Calculated properties

HSE06 on r²SCAN+rVV10 geometries run on substrate-free Hf₀.₅Zr₀.₅O₂ film 6 cation layers thick, cut parallel to the (010) plane of the monoclinic P21/c crystal, ordered in alternate Hf and Zr planes, 1×2 simulation cell, zero adsorbate coverage (remark: not checked against measurements) finished: specific surface energy (mean of both faces) = 1.35 J m-2, E_rel (reference: bulk monoclinic P21/c) = 374.0 meV per cation, vacuum-level difference ΔE_vac between the two sides (absolute value) = 0.02 eV